Simulation summary

crystal  space group  functional  remark  result
Pt<sub>6</sub>Zn<sub>5</sub>In  Immm  r2SCAN  metallic, and in good metals electrons carry most of the heat  bulk/shear modulus ratio 2.72; v<sub>l</sub> 4.32 km s⁻¹; shear wave velocity 2.15 km s⁻¹; average sound velocity 2.41 km s⁻¹; Debye temperature (Θ<sub>D</sub>) 292 K; minimum lattice thermal conductivity κ<sub>min</sub> 0.80 W/(m K)
P<sub>2</sub>H  C2/m  r²SCAN with spin–orbit coupling  -  bandgap (r2SCAN, SOC included) 1.79 eV
ZrRhZn  P-62m  r2SCAN  -  reflectivity at 450 nm 56 %; reflectivity at 550 nm 49 %; reflectivity at 633 nm 47 %; reflectivity at 650 nm 47 %
SrYCuSe<sub>2</sub>S  Cmcm  r²SCAN shifted to the HSE06 gap  -  refractive index n along [100] at λ = 589 nm 2.73; refractive index n along [010] at λ = 589 nm 2.66; n (E ∥ c, λ = 589 nm) 2.70
Na<sub>2</sub>U(PO<sub>4</sub>)<sub>2</sub>  P-3  r²SCAN+U  -  G 20.3 GPa; Young's modulus 53.8 GPa; Poisson's ratio 0.33; ρ<sub>calc</sub> 4.08 g/cm^3; B 48.6 GPa; A<sub>U</sub> 1.1
C<sub>8</sub>H<sub>6</sub>N<sub>2</sub>O<sub>5</sub>W  P-1  HSE06  -  theoretical energy gap 3.61 eV
Sr<sub>2</sub>Cu<sub>3</sub>AuGe<sub>4</sub>  P-4m2  r2SCAN  -  mean Bader basin volume V<sub>Bader</sub> of Sr 18.0 Å^3; mean Bader basin volume V<sub>Bader</sub> of Cu 16.1 Å^3; mean Bader basin volume V<sub>Bader</sub> of Au 23.7 Å^3; mean Bader basin volume V<sub>Bader</sub> of Ge 20.8 Å^3
Mn3(PO4)2  P21/c  r²SCAN+U shifted to the HSE06 gap  -  refractive index n along [010] at λ = 589 nm 1.70; refractive index at 589 nm for light polarized at 27° to a 1.71; refractive index at 589 nm at 53° to the c axis 1.73